Calculated properties

clean Si(001)-2×1 (4-dimer supercell), neutral Al atom on Si's site, 1.18 nm² surface cell
functional: rev-vdW-DF2//r2SCAN+rVV10
remark: r2SCAN+rVV10 missed its lab check; includes a rearrangement of the surface; may include the trapping of the dopant's carrier
ΔE_seg (L9 → L2), <0 favourable: -0.49 eV

clean Si(001)-(2×1) with its surface layer replaced by As, neutral Sb atom on Si's site, 2.36 nm² surface cell
functional: r2SCAN+rVV10
remark: this method missed its lab check
ΔE_seg (L9 → L2), <0 favourable: -0.30 eV
third-layer segregation energy between the dimer rows, referenced to the ninth layer, negative if favourable: -0.11 eV
segregation energy from layer 9 to layer 4 (between dimer rows), negative if favorable: -0.10 eV
E(layer 4, under a dimer row) − E(layer 9): 0.16 eV
segregation energy from layer 9 to layer 6, negative if favorable: 0.01 eV